Simulation summary

Calculations on the ligand transfer F* + SOCl2 → Cl* + SOFCl, which hands Cl to a top La atom (originally bonded to 9 F) on (0001) facet of LaF3 (1.33 nm² cell) with transition-state theory on HSE06-D3(BJ)//r²SCAN+rVV10 (remark: r2SCAN+rVV10 missed its lab check on barriers; a lower path may exist) yield a log10 of the rate of crossing the barrier in s⁻¹ (from the gas at 1 Torr, per free site, 150 °C) of -11.2, a log10 of the rate of crossing the barrier in s⁻¹ (from the gas at 1 Torr, per free site, 250 °C) of -8.8, a log10 of the rate of crossing the barrier in s⁻¹ (from the gas at 1 Torr, per free site, 350 °C) of -7.2, a log10 of the rate constant of crossing the barrier in s⁻¹ (from the adsorbed state, 150 °C) of -7.7, a log10 of the rate constant of crossing the barrier in s⁻¹ (from the adsorbed state, 250 °C) of -3.8 and a log10 of the rate constant of crossing the barrier in s⁻¹ (from the adsorbed state, 350 °C) of -1.1.

Calculations on the reaction NH3(g) + CH3* → NH2* + CH4(g) (exchange with a surface group; the molecule's H atom bonds to the surface group's C atom, and the rest of the molecule stays on the surface) at a surface In atom next to N on otherwise uncovered (10-10) surface of GaN (a neighbouring N bears H, 1.32 nm² cell) with transition-state theory on r²SCAN+rVV10 (remark: not checked against measurements) yield a log10 of the rate of crossing the barrier in s⁻¹ (from the gas at 1 Torr, per free site, 700 °C) of 1.8, a log10 of the rate of crossing the barrier in s⁻¹ (from the gas at 1 Torr, per free site, 900 °C) of 1.8, a log10 of the rate of crossing the barrier in s⁻¹ (from the gas at 1 Torr, per free site, 1100 °C) of 1.8, a log10 of the rate constant of crossing the barrier in s⁻¹ (from the adsorbed state, 700 °C) of 5.5, a log10 of the rate constant of crossing the barrier in s⁻¹ (from the adsorbed state, 900 °C) of 6.8 and a log10 of the rate constant of crossing the barrier in s⁻¹ (from the adsorbed state, 1100 °C) of 7.7.

Calculations on the reaction CCl4(g) → CCl3* + Cl* (dissociative adsorption; CCl3 goes to the As atom and Cl to the In atom) at a threefold atom at the trench's edge and the dimer atom that it bears (bare In and bare As) on clean InAs(001)-β2(2×4) (2.96 nm² cell) with transition-state theory on RPBE//r²SCAN+rVV10 (remark: r2SCAN+rVV10 missed its lab check on barriers; its electronic state is in doubt) yield a log10 of the rate of crossing the barrier in s⁻¹ (from the gas at 1 Torr, per free site, 400 °C) of -2.8, a log10 of the rate of crossing the barrier in s⁻¹ (from the gas at 1 Torr, per free site, 550 °C) of -1.8 and a log10 of the rate of crossing the barrier in s⁻¹ (from the gas at 1 Torr, per free site, 700 °C) of -1.0.

With transition-state theory on HSE06-D3(BJ)//r²SCAN+rVV10 with a CCSD(T) cluster correction, we obtain for the reaction NH2(g) + H* → NH3(g) (abstraction by a radical) at a surface C atom on diamond(110):H (1.07 nm² cell) (remark: r2SCAN+rVV10 missed its lab check on barriers) a log10 of the rate of crossing the barrier in s⁻¹ (from the gas at 1 Torr, per free site, 700 °C) of 2.4, a log10 of the rate of crossing the barrier in s⁻¹ (from the gas at 1 Torr, per free site, 900 °C) of 2.7 and a log10 of the rate of crossing the barrier in s⁻¹ (from the gas at 1 Torr, per free site, 1100 °C) of 2.9.

Calculations on the etch step CF3(g) → CF3 (on the site's neighbour Si), with none of the surface's bonds parted (the first reaction of CF3• near the Si-Si back bond of (*Si)2(*SiF)SiF) on (100) silicon with a 2×1 dimer reconstruction and every dimer atom singly F-terminated (1.18 nm² cell) with transition-state theory on HSE06-D3(BJ)//r²SCAN+rVV10 with a ωB97M-V cluster correction (remark: r2SCAN+rVV10 missed its lab check on barriers; another bond may react more easily; semilocal DFT tends to lower or remove radicals' barriers) yield a log10 of the rate of crossing the barrier in s⁻¹ (from the gas at 1 Torr, per free site, 25 °C) of -4.6, a log10 of the rate of crossing the barrier in s⁻¹ (from the gas at 1 Torr, per free site, 250 °C) of -2.1, a log10 of the rate of crossing the barrier in s⁻¹ (from the gas at 1 Torr, per free site, 600 °C) of -0.6, a log10 of the rate constant of crossing the barrier in s⁻¹ (from the adsorbed state, 25 °C) of 3.6 and a log10 of the rate constant of crossing the barrier in s⁻¹ (from the adsorbed state, 250 °C) of 7.0.

Calculations on the etch step SF6(g) → F (on 1 W) + SF5 (on 1 O) (SF6 breaking its S-F bond) on clean monoclinic WO3(001) surface (1.08 nm² cell) with transition-state theory on rev-vdW-DF2//r²SCAN+rVV10 (remark: not checked against measurements; a lower path may exist) yield a log10 of the rate of crossing the barrier in s⁻¹ (from the gas at 1 Torr, per free site, 25 °C) of -35.9, a log10 of the rate of crossing the barrier in s⁻¹ (from the gas at 1 Torr, per free site, 250 °C) of -19.6, a log10 of the rate of crossing the barrier in s⁻¹ (from the gas at 1 Torr, per free site, 600 °C) of -10.7, a log10 of the rate constant of crossing the barrier in s⁻¹ (from the adsorbed state, 25 °C) of -29.7, a log10 of the rate constant of crossing the barrier in s⁻¹ (from the adsorbed state, 250 °C) of -11.6 and a log10 of the rate constant of crossing the barrier in s⁻¹ (from the adsorbed state, 600 °C) of -2.0.

With transition-state theory on r²SCAN+rVV10, we obtain for the reaction O-H* + SiMe4 → O-SiMe3* + CH4 (first ligand exchange) on (101)-oriented alpha-cristobalite SiO2 with a silanol number of 4.9 OH/nm2 (all single silanols) (1.63 nm² cell) (remark: this method missed its lab check on barriers) a log10 of the rate of crossing the barrier in s⁻¹ (from the gas at 1 Torr, per free site, 100 °C) of -18.0, a log10 of the rate of crossing the barrier in s⁻¹ (from the gas at 1 Torr, per free site, 200 °C) of -14.0, a log10 of the rate of crossing the barrier in s⁻¹ (from the gas at 1 Torr, per free site, 300 °C) of -11.3, a log10 of the rate of crossing the barrier in s⁻¹ (from the gas at 1 Torr, per free site, 400 °C) of -9.5, a log10 of the rate constant of crossing the barrier in s⁻¹ (from the adsorbed state, 100 °C) of -12.6 and a log10 of the rate constant of crossing the barrier in s⁻¹ (from the adsorbed state, 200 °C) of -7.6.

With transition-state theory on RPBE//r²SCAN+rVV10, we obtain for the etch step (*Ge)2GeF2 + HCl(g) → (*Ge)GeClF2 + *GeH (HCl breaking the Ge-Ge back bond; once the site has reacted with 1 F2) on Ge(111) covered by 1 ML F (one per top Ge atom) (1.25 nm² cell) (remark: r2SCAN+rVV10 missed its lab check on barriers; an adsorbed atom starts beneath the surface; other bonds change too) a log10 of the rate of crossing the barrier in s⁻¹ (from the gas at 1 Torr, per free site, 25 °C) of -14.3, a log10 of the rate of crossing the barrier in s⁻¹ (from the gas at 1 Torr, per free site, 250 °C) of -6.6 and a log10 of the rate of crossing the barrier in s⁻¹ (from the gas at 1 Torr, per free site, 600 °C) of -2.4.

With transition-state theory on r²SCAN+rVV10, we obtain for the reaction N-Zr(C5H5)(NH2)2* + NH3 → N-Zr(NH2)3* + CpH (co-reactant's ligand exchange; following N-H* + ZrCp(NMe2)3 → N-Zr(C5H5)(NMe2)2* + HNMe2 and then N-Zr(C5H5)(NMe2)2* + NH3 → N-Zr(C5H5)(NH2)(NMe2)* + HNMe2 and then N-Zr(C5H5)(NH2)(NMe2)* + NH3 → N-Zr(C5H5)(NH2)2* + HNMe2; the grafted Zr is bonded to one NH of the surface) on (0001) face of β-Si3N4 bearing 6.0 NH2 and 6.0 NH per 100 Å² (1.50 nm² cell) (remark: this method missed its lab check on barriers; a higher saddle may lie on the way) a log10 of the rate of crossing the barrier in s⁻¹ (from the gas at 1 Torr, per free site, 100 °C) of -14.0, a log10 of the rate of crossing the barrier in s⁻¹ (from the gas at 1 Torr, per free site, 200 °C) of -10.4, a log10 of the rate of crossing the barrier in s⁻¹ (from the gas at 1 Torr, per free site, 300 °C) of -8.1, a log10 of the rate of crossing the barrier in s⁻¹ (from the gas at 1 Torr, per free site, 400 °C) of -6.4, a log10 of the rate constant of crossing the barrier in s⁻¹ (from the adsorbed state, 100 °C) of -11.4 and a log10 of the rate constant of crossing the barrier in s⁻¹ (from the adsorbed state, 200 °C) of -6.0.

Calculations on the ligand transfer F* + SiHCl(CH3)2 → H* + SiFCl(CH3)2, which hands H to a top Hf atom (originally bonded to 5 F and 3 O) on fluorinated monoclinic HfO2(-111) surface at a F coverage of 18.3 nm⁻² (1.31 nm² cell) with transition-state theory on r²SCAN+rVV10 (remark: this method missed its lab check on barriers; the products lie above the transition state; the starting site has a lower form; the surface is metastable, as it has a lower form) yield a log10 of the rate of crossing the barrier in s⁻¹ (from the gas at 1 Torr, per free site, 150 °C) of -7.3, a log10 of the rate of crossing the barrier in s⁻¹ (from the gas at 1 Torr, per free site, 250 °C) of -6.0, a log10 of the rate of crossing the barrier in s⁻¹ (from the gas at 1 Torr, per free site, 350 °C) of -5.1, a log10 of the rate constant of crossing the barrier in s⁻¹ (from the adsorbed state, 150 °C) of -1.9, a log10 of the rate constant of crossing the barrier in s⁻¹ (from the adsorbed state, 250 °C) of 0.6 and a log10 of the rate constant of crossing the barrier in s⁻¹ (from the adsorbed state, 350 °C) of 2.4.

With transition-state theory on HSE06-D3(BJ)//r²SCAN+rVV10, we obtain for the reaction Bi(CH3)3(g) → Bi(CH3)2* + CH3* (dissociative adsorption; Bi(CH3)2 goes to the P atom and CH3 to the In atom) at two bonded surface atoms (bare In and bare P) on clean InP(110) slab (1.47 nm² cell) (remark: r2SCAN+rVV10 missed its lab check on barriers) a log10 of the rate of crossing the barrier in s⁻¹ (from the gas at 1 Torr, per free site, 400 °C) of -1.4, a log10 of the rate of crossing the barrier in s⁻¹ (from the gas at 1 Torr, per free site, 550 °C) of -0.9, a log10 of the rate of crossing the barrier in s⁻¹ (from the gas at 1 Torr, per free site, 700 °C) of -0.5, a log10 of the rate constant of crossing the barrier in s⁻¹ (from the adsorbed state, 400 °C) of 2.0, a log10 of the rate constant of crossing the barrier in s⁻¹ (from the adsorbed state, 550 °C) of 3.9 and a log10 of the rate constant of crossing the barrier in s⁻¹ (from the adsorbed state, 700 °C) of 5.2.

Calculations on the reaction Al(CH3)3(g) → Al(CH3)2* + CH3* (dissociative adsorption; Al(CH3)2 goes to the As atom and CH3 to the Ga atom) at two bonded surface atoms (bare Ga and bare As) on clean cation-polar (A) GaAs(111)-2×2 surface (1.66 nm² cell) with transition-state theory on rev-vdW-DF2//r²SCAN+rVV10 (remark: r2SCAN+rVV10 missed its lab check on barriers) yield a log10 of the rate of crossing the barrier in s⁻¹ (from the gas at 1 Torr, per free site, 400 °C) of 1.8, a log10 of the rate of crossing the barrier in s⁻¹ (from the gas at 1 Torr, per free site, 550 °C) of 1.4, a log10 of the rate of crossing the barrier in s⁻¹ (from the gas at 1 Torr, per free site, 700 °C) of 1.1, a log10 of the rate constant of crossing the barrier in s⁻¹ (from the adsorbed state, 400 °C) of 11.4, a log10 of the rate constant of crossing the barrier in s⁻¹ (from the adsorbed state, 550 °C) of 11.6 and a log10 of the rate constant of crossing the barrier in s⁻¹ (from the adsorbed state, 700 °C) of 11.8.